Calculated properties

Within r²SCAN, Ba₂MgAu₆Al (R3̄m) is found to have a DOS at EF of 0.40 per eV per atom.
Within r²SCAN, SrMg₂PtZn (I4mm) is found to have a DOS at EF of 0.44 per eV per atom.
Within r²SCAN+rVV10, La₇PtCl₁₂ (R3̄) is found to have a DOS at EF of 0.25 per eV per atom.
Within r²SCAN, Au₅As (P4/mmm) is found to have a DOS at EF of 0.29 per eV per atom.
Within r²SCAN, Cu₃Sb₂ (Ibam) is found to have a DOS at EF of 0.40 per eV per atom.
Within r²SCAN+rVV10, Sr₂AgZrSe₅ (Cmc2₁) is found to have a DOS at EF of 0.39 per eV per atom.
Y₆NiSe₅ (C2/m) was studied in r²SCAN, where its DOS at EF equals 0.28 per eV per atom.
Within r²SCAN, FeRu₆Al₅ (Cmmm) is found to have a DOS at EF of 0.65 per eV per atom.
Cu2Sb2Se5 (C2/m) was studied in r²SCAN+rVV10, where its DOS at EF equals 0.53 per eV per atom.
Within r²SCAN, Rh₆PtAl (C2/m) is found to have a DOS at EF of 1.11 per eV per atom.
HfZrNi₂Cu₂In₂ (P4̄m2) was studied in r²SCAN, where its DOS at EF equals 0.38 per eV per atom.
Within r²SCAN, Ta2Rh5Ga (Pbam) is found to have a DOS at EF of 0.13 per eV per atom.
Within r²SCAN, SrPt₂CuAl (I4̄m2) is found to have a DOS at EF of 0.42 per eV per atom.
Ca₂Rh₃CuGe₄ (P4̄m2) was studied in r²SCAN, where its DOS at EF equals 0.58 per eV per atom.
SrAg₂Ga (P6₃/mmc) was studied in r²SCAN, where its DOS at EF equals 0.45 per eV per atom.
ZnRu2O6 (P321) was studied in r²SCAN, where its DOS at EF equals 0.10 per eV per atom.